Simulation summary

Within HSE06 + spin-orbit coupling, hole carriers in Ba₅SeS₄ in Immm, no. 71 is found to have a thermopower at 900 K for a doping level of 1e+18 cm⁻³ of 754 μV K⁻¹, a thermopower at 900 K for a doping level of 1e+19 cm⁻³ of 556 μV K⁻¹, a thermopower at 900 K for a doping level of 1e+20 cm⁻³ of 359 μV K⁻¹ and a thermopower at 900 K for a doping level of 1e+21 cm⁻³ of 172 μV K⁻¹.
Electrons in BaSrTiO4 in I4mm was studied in r2SCAN + spin-orbit coupling, where its thermopower at 900 K for a doping level of 1e+18 cm⁻³ equals -640 μV K⁻¹, its thermopower at 900 K for a doping level of 1e+19 cm⁻³ equals -442 μV K⁻¹, its thermopower at 900 K for a doping level of 1e+20 cm⁻³ equals -244 μV K⁻¹ and its thermopower at 900 K for a doping level of 1e+21 cm⁻³ equals -65 μV K⁻¹.
Electrons as charge carriers in IrS₂ in Pnma, no. 62 was studied in r2SCAN + spin-orbit coupling (remark: The undoped crystal's own electrons and holes change the coefficient by 10 μV/K or more up to 10¹⁹ per cm³ at 600 K and up to 10²⁰ at 900 K, and the second set's often at heavier doping and lower temperature too. Those values, of which some even have their sign reversed, hang on the gap, and on giving electrons and holes the same relaxation time. r2SCAN usually makes a gap too narrow. HSE06 gives these bands a gap of 1.11 eV), where its thermopower at 900 K for a doping level of 1e+18 cm⁻³ equals 86 μV K⁻¹, its thermopower at 900 K for a doping level of 1e+19 cm⁻³ equals -54 μV K⁻¹, its thermopower at 900 K for a doping level of 1e+20 cm⁻³ equals -342 μV K⁻¹ and its thermopower at 900 K for a doping level of 1e+21 cm⁻³ equals -186 μV K⁻¹.
Electrons as charge carriers in Be₂Si₂As₃P in C2, no. 5 was studied in HSE06 + spin-orbit coupling, where its thermopower at 900 K for a doping level of 1e+18 cm⁻³ equals -626 μV K⁻¹, its thermopower at 900 K for a doping level of 1e+19 cm⁻³ equals -430 μV K⁻¹, its thermopower at 900 K for a doping level of 1e+20 cm⁻³ equals -243 μV K⁻¹ and its thermopower at 900 K for a doping level of 1e+21 cm⁻³ equals -102 μV K⁻¹.
Within HSE06 + spin-orbit coupling, hole carriers in CaC₄O₄ in I4₁/amd, no. 141 (remark: The holes are so heavy that they may hop rather than move in bands, which the calculation assumes) is found to have a thermopower at 900 K for a doping level of 1e+18 cm⁻³ of 851 μV K⁻¹, a thermopower at 900 K for a doping level of 1e+19 cm⁻³ of 652 μV K⁻¹, a thermopower at 900 K for a doping level of 1e+20 cm⁻³ of 454 μV K⁻¹ and a thermopower at 900 K for a doping level of 1e+21 cm⁻³ of 254 μV K⁻¹.
Hole carriers in Cu₄SnP₁₀ in R3m, no. 160 was studied in r2SCAN + spin-orbit coupling (remark: The undoped crystal's own electrons and holes change the coefficient by 10 μV/K or more up to 10¹⁸ per cm³ at 600 K and up to 10¹⁹ at 900 K, and the second set's often at heavier doping and lower temperature too. Those values, of which some even have their sign reversed, hang on the gap, and on giving electrons and holes the same relaxation time. r2SCAN usually makes a gap too narrow. HSE06 gives these bands a gap of 1.04 eV), where its thermopower at 900 K for a doping level of 1e+18 cm⁻³ equals -134 μV K⁻¹, its thermopower at 900 K for a doping level of 1e+19 cm⁻³ equals 424 μV K⁻¹, its thermopower at 900 K for a doping level of 1e+20 cm⁻³ equals 367 μV K⁻¹ and its thermopower at 900 K for a doping level of 1e+21 cm⁻³ equals 183 μV K⁻¹.
Within HSE06 + spin-orbit coupling, hole carriers in CdZnS₂ in Pna2₁, no. 33 is found to have a thermopower at 900 K for a doping level of 1e+18 cm⁻³ of 727 μV K⁻¹, a thermopower at 900 K for a doping level of 1e+19 cm⁻³ of 528 μV K⁻¹, a thermopower at 900 K for a doping level of 1e+20 cm⁻³ of 333 μV K⁻¹ and a thermopower at 900 K for a doping level of 1e+21 cm⁻³ of 152 μV K⁻¹.
Within r2SCAN + spin-orbit coupling, electrons as charge carriers in SnBS₃ in P2₁/c, no. 14 is found to have a thermopower at 900 K for a doping level of 1e+18 cm⁻³ of -675 μV K⁻¹, a thermopower at 900 K for a doping level of 1e+19 cm⁻³ of -477 μV K⁻¹, a thermopower at 900 K for a doping level of 1e+20 cm⁻³ of -283 μV K⁻¹ and a thermopower at 900 K for a doping level of 1e+21 cm⁻³ of -106 μV K⁻¹.
Within r2SCAN + spin-orbit coupling, hole carriers in AgIn₂SbTe₂ in Cmc2₁, no. 36 (remark: The undoped crystal's own electrons and holes change the coefficient by 10 μV/K or more up to 10¹⁸ per cm³ at 300 K, up to 10¹⁹ at 600 K and up to 10²⁰ at 900 K, and the second set's often at heavier doping and lower temperature too. Those values, of which some even have their sign reversed, hang on the gap, and on giving electrons and holes the same relaxation time. r2SCAN usually makes a gap too narrow. HSE06 gives these bands a gap of 0.35 eV) is found to have a thermopower at 900 K for a doping level of 1e+18 cm⁻³ of -102 μV K⁻¹, a thermopower at 900 K for a doping level of 1e+19 cm⁻³ of -6 μV K⁻¹, a thermopower at 900 K for a doping level of 1e+20 cm⁻³ of 206 μV K⁻¹ and a thermopower at 900 K for a doping level of 1e+21 cm⁻³ of 80 μV K⁻¹.
Hole carriers in BaAg₂GeSe₄ in I222, no. 23 was studied in HSE06 + spin-orbit coupling, where its thermopower at 900 K for a doping level of 1e+18 cm⁻³ equals 499 μV K⁻¹, its thermopower at 900 K for a doping level of 1e+19 cm⁻³ equals 316 μV K⁻¹ and its thermopower at 900 K for a doping level of 1e+20 cm⁻³ equals 140 μV K⁻¹.
Electrons as charge carriers in BaIrP in P2₁3, no. 198 was studied in HSE06 + spin-orbit coupling, where its thermopower at 900 K for a doping level of 1e+18 cm⁻³ equals 11 μV K⁻¹, its thermopower at 900 K for a doping level of 1e+19 cm⁻³ equals 11 μV K⁻¹, its thermopower at 900 K for a doping level of 1e+20 cm⁻³ equals 10 μV K⁻¹ and its thermopower at 900 K for a doping level of 1e+21 cm⁻³ equals 3 μV K⁻¹.
Hole carriers in Pb(SeO₃)₂ in P2₁/c, no. 14 was studied in HSE06 + spin-orbit coupling, where its thermopower at 900 K for a doping level of 1e+18 cm⁻³ equals 741 μV K⁻¹, its thermopower at 900 K for a doping level of 1e+19 cm⁻³ equals 543 μV K⁻¹, its thermopower at 900 K for a doping level of 1e+20 cm⁻³ equals 346 μV K⁻¹ and its thermopower at 900 K for a doping level of 1e+21 cm⁻³ equals 158 μV K⁻¹.
Electrons as charge carriers in Ca₂AgSi₃ in Fmmm, no. 69 was studied in r2SCAN + spin-orbit coupling (remark: The undoped crystal's own electrons and holes change the coefficient by 10 μV/K or more up to 10²⁰ per cm³ at 300 K, up to 10²¹ at 600 K and up to 10²¹ at 900 K, and the second set's often at heavier doping and lower temperature too. Those values hang on the overlap, and on giving electrons and holes the same relaxation time. r2SCAN can close a real gap. HSE06 gives these bands no gap), where its thermopower at 900 K for a doping level of 1e+18 cm⁻³ equals -16 μV K⁻¹, its thermopower at 900 K for a doping level of 1e+19 cm⁻³ equals -16 μV K⁻¹, its thermopower at 900 K for a doping level of 1e+20 cm⁻³ equals -18 μV K⁻¹ and its thermopower at 900 K for a doping level of 1e+21 cm⁻³ equals -34 μV K⁻¹.
Within HSE06 + spin-orbit coupling, holes in HfOSe in P213 is found to have a thermopower at 900 K for a doping level of 1e+18 cm⁻³ of 666 μV K⁻¹, a thermopower at 900 K for a doping level of 1e+19 cm⁻³ of 468 μV K⁻¹, a thermopower at 900 K for a doping level of 1e+20 cm⁻³ of 274 μV K⁻¹ and a thermopower at 900 K for a doping level of 1e+21 cm⁻³ of 111 μV K⁻¹.
Within HSE06 + spin-orbit coupling, electrons as charge carriers in Cu₂ZnSiSe₂S₂ in Fmm2, no. 42 is found to have a thermopower at 900 K for a doping level of 1e+18 cm⁻³ of -460 μV K⁻¹, a thermopower at 900 K for a doping level of 1e+19 cm⁻³ of -271 μV K⁻¹ and a thermopower at 900 K for a doping level of 1e+20 cm⁻³ of -146 μV K⁻¹.
Within r2SCAN + spin-orbit coupling, electrons as charge carriers in Ba₂SrS₃ in P-3m1, no. 164 is found to have a thermopower at 900 K for a doping level of 1e+18 cm⁻³ of -645 μV K⁻¹, a thermopower at 900 K for a doping level of 1e+19 cm⁻³ of -447 μV K⁻¹, a thermopower at 900 K for a doping level of 1e+20 cm⁻³ of -253 μV K⁻¹ and a thermopower at 900 K for a doping level of 1e+21 cm⁻³ of -87 μV K⁻¹.
Within r2SCAN + spin-orbit coupling, electrons as charge carriers in AgBiCr₄O₁₄ in I4, no. 79 (remark: The electrons are so heavy that they may hop rather than move in bands, which the calculation assumes) is found to have a thermopower at 900 K for a doping level of 1e+18 cm⁻³ of -848 μV K⁻¹, a thermopower at 900 K for a doping level of 1e+19 cm⁻³ of -650 μV K⁻¹, a thermopower at 900 K for a doping level of 1e+20 cm⁻³ of -452 μV K⁻¹ and a thermopower at 900 K for a doping level of 1e+21 cm⁻³ of -255 μV K⁻¹.
Within HSE06 + spin-orbit coupling, hole carriers in SrCaO₂ in I4₁/amd, no. 141 is found to have a thermopower at 900 K for a doping level of 1e+18 cm⁻³ of 885 μV K⁻¹, a thermopower at 900 K for a doping level of 1e+19 cm⁻³ of 687 μV K⁻¹, a thermopower at 900 K for a doping level of 1e+20 cm⁻³ of 489 μV K⁻¹ and a thermopower at 900 K for a doping level of 1e+21 cm⁻³ of 294 μV K⁻¹.
Within HSE06 + spin-orbit coupling, holes in vaterite-type YBO3 in C2/c is found to have a thermopower at 900 K for a doping level of 1e+18 cm⁻³ of 825 μV K⁻¹, a thermopower at 900 K for a doping level of 1e+19 cm⁻³ of 626 μV K⁻¹, a thermopower at 900 K for a doping level of 1e+20 cm⁻³ of 428 μV K⁻¹ and a thermopower at 900 K for a doping level of 1e+21 cm⁻³ of 229 μV K⁻¹.
Within HSE06 + spin-orbit coupling, electrons as charge carriers in CuZn₂AlS₄ in I-42m, no. 121 is found to have a thermopower at 900 K for a doping level of 1e+18 cm⁻³ of -449 μV K⁻¹, a thermopower at 900 K for a doping level of 1e+19 cm⁻³ of -256 μV K⁻¹ and a thermopower at 900 K for a doping level of 1e+20 cm⁻³ of -107 μV K⁻¹.
Holes in HfS3 in P21/m was studied in r2SCAN + spin-orbit coupling, where its thermopower at 900 K for a doping level of 1e+18 cm⁻³ equals 758 μV K⁻¹, its thermopower at 900 K for a doping level of 1e+19 cm⁻³ equals 565 μV K⁻¹, its thermopower at 900 K for a doping level of 1e+20 cm⁻³ equals 368 μV K⁻¹ and its thermopower at 900 K for a doping level of 1e+21 cm⁻³ equals 185 μV K⁻¹.
Within r2SCAN + spin-orbit coupling, hole carriers in Cu₂InAlTe₄ in I-42m, no. 121 (remark: The undoped crystal's own electrons and holes change the coefficient by 10 μV/K or more up to 10¹⁸ per cm³ at 600 K and up to 10¹⁹ at 900 K, and the second set's often at heavier doping and lower temperature too. Those values, of which some even have their sign reversed, hang on the gap, and on giving electrons and holes the same relaxation time. r2SCAN usually makes a gap too narrow. HSE06 gives these bands a gap of 1.00 eV) is found to have a thermopower at 900 K for a doping level of 1e+18 cm⁻³ of -69 μV K⁻¹, a thermopower at 900 K for a doping level of 1e+19 cm⁻³ of 319 μV K⁻¹, a thermopower at 900 K for a doping level of 1e+20 cm⁻³ of 239 μV K⁻¹ and a thermopower at 900 K for a doping level of 1e+21 cm⁻³ of 109 μV K⁻¹.
Electrons as charge carriers in Rb₃TiF₇ in P4/mbm, no. 127 was studied in HSE06 + spin-orbit coupling (remark: The electrons are so heavy that they may hop rather than move in bands, which the calculation assumes), where its thermopower at 900 K for a doping level of 1e+18 cm⁻³ equals -890 μV K⁻¹, its thermopower at 900 K for a doping level of 1e+19 cm⁻³ equals -692 μV K⁻¹, its thermopower at 900 K for a doping level of 1e+20 cm⁻³ equals -493 μV K⁻¹ and its thermopower at 900 K for a doping level of 1e+21 cm⁻³ equals -293 μV K⁻¹.
Within r2SCAN + spin-orbit coupling, holes in wolframite-type MgMoO4 in P2/c is found to have a thermopower at 900 K for a doping level of 1e+18 cm⁻³ of 853 μV K⁻¹, a thermopower at 900 K for a doping level of 1e+19 cm⁻³ of 654 μV K⁻¹, a thermopower at 900 K for a doping level of 1e+20 cm⁻³ of 456 μV K⁻¹ and a thermopower at 900 K for a doping level of 1e+21 cm⁻³ of 258 μV K⁻¹.